First-principles data

At the r²SCAN level, orthorhombic Al1 Au1 Sr2 (space group Amm2) shows an E_f of -0.52 eV per atom.